First-principles data

formula; space group; case; functional; remark; result
amorphous Ga2O3 (a-Ga2O3); -; "O atom (bonded to 3 Ga; 3.39 Å from the defect) at interstitial H (charge +1; as a hydroxyl; nearest metals Ga at 2.3 Å, Ga at 2.3 Å, Ga at 2.8 Å, Ga at 2.8 Å and Ga at 3.2 Å)"; LAK on r2SCAN geometries; "such values missed their lab check; a learned potential made the glass; the sign means little, as η is near 1"; quadrupole coupling C_Q of ¹⁷O -3.79 MHz
bare Mo(110); -; "reaction [C5H4N]* + HfCl4 → Cl* + [C5H4N]HfCl3* at a full inhibitor layer of pyridine (bound by pyridine → C5H4N* + ½ H2; 4.6 per nm²), 1.54 nm² cell"; r2SCAN+rVV10; not checked against measurements; "transition-state energy (relative to the separated reactants) 0.18 eV; activation barrier (from the adsorbed state) 0.66 eV; reaction energy (from the separated reactants to the adsorbed products) -0.72 eV"
amorphous SiO2 with 4.1 OH per nm²; -; "reaction O-H* + Ru(EtCp)(NC4H4) → O-Ru(EtCp)* + pyrrole (Ru(EtCp)(NC4H4) = (ethylcyclopentadienyl)(pyrrolyl)ruthenium) at a full inhibitor layer of acetic acid (bound by AcOH + OH* → C2H3O2* + H2O; 3.4 per nm²), less one molecule per cell,, 1.45 nm² cell, gas at 10 Pa"; transition-state theory on optB88-vdW//r2SCAN+rVV10; "not checked against measurements; one patch of a glass that a learned potential made; the slab has a lower form; with estimated vibrations"; "Arrhenius activation energy of the reaction from the adsorbed state (250 °C) 1.25 eV; log10 of the rate constant of the reaction from the adsorbed state in s⁻¹ (250 °C) 0.1; log10 of the reverse rate constant in s⁻¹ (250 °C) 9.7; Arrhenius activation energy of desorption of the gaseous product (250 °C) 0.59 eV; log10 of the rate constant of desorption of the gaseous product in s⁻¹ (250 °C) 12.0; log10 of the reaction probability per collision (250 °C) -6.4"
interstitial N in a stack of amorphous SiO2 between TiN(001) electrodes with 1.7 extra O per nm²; -; 2.0 Å from the electrode's outer plane at interface 1, 8.6×10¹³ per cm²; HSE; "one site in one model; another form of the defect shifts it differently; only its sign was checked against measurements"; shift of the electron barrier (positive if the effective work function rises) 0.26 eV
single C-for-B substitution adjacent to adsorbed atomic hydrogen in a monolayer of hexagonal BN in vacuum; -; -; r2SCAN+rVV10; "the same atoms are lower as another defect; the conduction band edge is a weakly bound state; such values missed their lab check"; transition level below conduction band (+2/0) 6.19 eV
amorphous indium gallium zinc oxide with an atomic ratio of In:Ga:Zn = 2:1:1; -; "O atom (of a hydroxyl; neighbours Ga at 2.03 Å (which has 5 O), In at 2.30 Å (4 O); H at 0.980 Å; 0.98 Å from the defect) at interstitial H (charge -1; as a hydroxyl; nearest metals Ga at 2.4 Å, Ga at 2.7 Å, In at 2.7 Å, Ga at 2.8 Å and Ga at 3.1 Å)"; r²SCAN; "such values missed their lab check; a learned potential made the glass; the structure isn't a minimum in HSE06; it may ionize in a larger cell; metals trap two of the electrons, and in HSE06 such forms are almost never as stable as charge +1; the sign means little, as η is near 1"; "quadrupole coupling C_Q of ¹⁷O 5.34 MHz; field-gradient asymmetry η 0.94"
gaseous AsH(OiPr); -; name: hydrido(isopropoxo)arsenic; ωB97M-V//ωB97X-D3(BJ); not checked against measurements; adiabatic electron affinity 1.04 eV
alpha-Al2O3; R-3c; Cu on Al's site, charge -2, Cu relaxed off the site, no free-carrier scattering, 1e20 defects/cm³; r2SCAN + T-matrix and Boltzmann transport; "this method missed its lab check on dopants that give free carriers; the defect's scattering is probably a little low"; "mean phonon-defect scattering rate from the force-constant change alone (2 THz) 0.77 ns⁻¹; mean phonon-defect scattering rate from the force-constant change alone (3 THz) 4.4 ns⁻¹; mean phonon-defect scattering rate from the force-constant change alone (4 THz) 77 ns⁻¹; mean phonon-defect scattering rate from the force-constant change alone (6 THz) 140 ns⁻¹; mean phonon-defect scattering rate from the force-constant change alone (8 THz) 160 ns⁻¹; mean phonon-defect scattering rate from the force-constant change alone (12 THz) 170 ns⁻¹"
gaseous Si(allyl)Me2; -; name: (allyl)dimethylsilicon; ωB97M-V//ωB97X-D3(BJ); not checked against measurements; adiabatic electron affinity (the anion is rearranged) 0.95 eV
amorphous InGaZnO4 (a-InGaZnO4); -; "Ga atom (bonded to 4 O; 3.49 Å from the defect) at an O vacancy holding one H (charge +1; as H on metal; the missing O was bonded to 1 Ga and 3 Zn; nearest metals Zn at 1.8 Å, Zn at 1.9 Å, Zn at 2.6 Å, Ga at 3.0 Å and In at 3.4 Å)"; r²SCAN; "such values missed their lab check; a learned potential made the glass"; "quadrupole coupling C_Q of ⁷¹Ga -11.1 MHz; field-gradient asymmetry η 0.84"
m-HfO2; -; Au(Hf) center, net spin 1 μB at charge -4 and 0 μB at charge -5; HSE; "it has rearranged away from the named sites; one charge is never the lowest (negative U); an unsure charge correction; the host also self-traps holes; such energies were too low in their lab check"; "vertical emission energy if radiative (hole capture at charge -5) 3.05 eV; vertical photoionization energy (hole release from charge -4) 5.67 eV"
bare Ru(0001); -; "MoO2Cl2 adsorbed on a full inhibitor layer of trimethoxy(propyl)silane (bound by Si(nPr)(OMe)3 → SiC6H15O3* + ½ H2; 1.9 per nm²), less one molecule per cell,, 1.57 nm² cell, gas at 10 Pa"; transition-state theory on rev-vdW-DF2//r2SCAN+rVV10; "not checked against measurements; with estimated vibrations"; log10 of the equilibrium fractional coverage by the intact molecule, ignoring reactions (400 °C) 0.0
Ge(100)-(2×1), with one OH and one H on each dimer, and every OH on the same side of the row; -; "B atom (in BCl2; bonded to 2 Cl, and to O of the surface) of the adsorbed product of the step O-H* + BCl3 → O-BCl2* + HCl, coverage 0.78 per nm²"; PBEsol ΔSCF on r2SCAN+rVV10 geometries; "not checked against measurements; the product may have lower forms; less sure, as electrons probably drifted into a level that the hole pulls down"; core-level B 1s binding-energy shift (relative to B bonded to 3 Cl in gaseous BCl3) -2.76 eV
Ce-substituted Pca2₁ Hf0.5Zr0.5O2, 6.25% of cation sites; -; clamped to the polar phase's (001) plane at 0% biaxial strain, in its own lowest orientation, one quasi-random Hf15Zr15Ce2O64 cell; HSE06 on r2SCAN+rVV10 geometries; not checked against measurements; "highest filled level relative to the polar Pca21 film's (aligned at the anions) 0.00 eV; lowest empty level relative to the polar Pca21 film's (aligned at the anions) 0.00 eV"
the reaction O2* → 2 O* on Pt(111); -; -; optB88-vdW//rev-vdW-DF2; not checked against measurements; reaction energy (each species adsorbed separately) -1.83 eV
GaN (wurtzite, P6_3mc); -; (0001) film at +2% biaxial strain; r²SCAN; the same calculation in r2SCAN+rVV10 missed its lab check; "optical permittivity perpendicular to c 5.56; optical permittivity along c 5.57"
amorphous In-Ga-Zn oxide (In:Ga:Zn = 1:3:6); -; O atom (bonded to 2 In and 2 Zn at 1.95 to 2.22 Å), defect-free, quenched sample 4; r2SCAN with semicore states; "such values missed their lab check; a learned potential made the glass"; quadrupole coupling C_Q of ¹⁷O 1.98 MHz
gas-phase dissociative ionization e⁻ + SnHMe3 → SnMe3⁺ + H + 2 e⁻; -; -; PBE0-D3(BJ)//ωB97X-D3(BJ); not checked against measurements; thermochemical threshold energy at 0 K 9.42 eV
zinc-blende SiC; -; (N(C) + H(i)) complex, in its lowest form at each charge; HSE; "the pair may not be bound; not checked against measurements"; "relaxation volume (charge +2, Fermi level at the valence band top) -0.5 Å³; relaxation volume (charge +2, Fermi level at the conduction band bottom) -1.4 Å³; slope of the formation energy with tensile biaxial strain in the (001) plane (charge +2, Fermi level at the valence band top, minimum over orientations) -15 meV/%; slope of the formation energy with tensile biaxial strain in the (001) plane (charge +2, Fermi level at the valence band top, maximum over orientations) 23 meV/%; slope of the formation energy with tensile strain under uniaxial stress along [110] (charge +2, Fermi level at the valence band top, minimum over orientations) -28 meV/%; slope of the formation energy with tensile strain under uniaxial stress along [110] (charge +2, Fermi level at the valence band top, maximum over orientations) 29 meV/%"
fluorine–copper neutral-atom pair in isolation; -; lowest electronic state found, head-on collision, by centre-of-mass energy; scalar-relativistic Hartree-Fock; not checked against measurements; "distance of closest approach (at 1000 eV) 0.3984 Å; distance of closest approach (at 3000 eV) 0.256 Å"
gas-phase reaction GeF3(OH) → GeF2(OH) + F; -; -; PBE0-D3(BJ); -; "Ge-F distance to the leaving ligand in the reactant 1.698 Å; total Wiberg-Mayer bond order to the leaving ligand 0.69; relaxed force constant of the bond that breaks 490 N/m; Bader charge on the leaving ligand in the reactant -0.70 e; electronic dissociation energy to unrelaxed fragments 519 kJ/mol"
reaction Zr(N(CH3)2)4* → Zr(CH3NCH2)(N(CH3)2)3* + H* on Si-terminated ZrSi2(021) (axes c < a < b); -; -; optB88-vdW//rev-vdW-DF2; the same calculation in rev-vdW-DF2 missed its lab check; "activation barrier from the adsorbed reactant 1.05 eV; energy of the transition state relative to the gas-phase reactant -1.30 eV"
AlN; -; Vac(N) center, charge 0, spin 1/2, about Cs symmetry, nucleus: Al with 4 N at 1.88 to 1.90 Å, 5.89 Å from the atom with the most spin, mean of 2 alike; r2SCAN on HSE06 geometries; -; "quadrupole coupling eQVzz/h of ²⁷Al 1.95 MHz; net spin on the atom (in its Voronoi cell) 0.006 electrons"
clean (110) surface of tungsten in comparison with amorphous SiO2 bearing 4.1 OH per square nanometer; -; "initial uptake of tetrakis(ethylmethylamido)hafnium after the inhibitor aniline (100 Pa; a layer with a one-molecule gap in each cell wherever it stays), precursor at 10 Pa"; transition-state theory on r2SCAN+rVV10 (no better than guessing on published processes); "this method missed its lab check on sticking probabilities; first steps on ideal surfaces, not a film's selectivity; one patch of a glass that a learned potential made; the slab has a lower form; this approach missed its lab check on selectivity; uptake on SiO2 may be too high; uptake on W(110) may be too high"; "log10 of the uptake rate on W(110) over that on SiO2 (150 °C) 0.0; log10 of the uptake rate on W(110) over that on SiO2 (250 °C) 0.0; log10 of the uptake rate on W(110) over that on SiO2 (350 °C) 0.0"